| crystal | symmetry | theory | calculated E_g^dir [eV] |
|---|---|---|---|
| Hg2Cd4SeTe5 | P3m1 | HSE06 | 0.408 |